Simulation summary

substitutional Mn on the Co site at the coincidence-site interface of Si-terminated CoSi2(111) and elemental Ru(0001), replacing one Co atom 1.4 Å from the interface, one solute per 0.86 nm², 7:13 commensurate surface cells, twist angle 5.2°, in-plane strains of 2% and 2% in Ru; r²SCAN (remark: not checked against measurements; an idealized interface, with no sites tried inside the Ru); impurity segregation energy with respect to a substitutional lattice site in bulk CoSi2 (negative if bound) -0.57 eV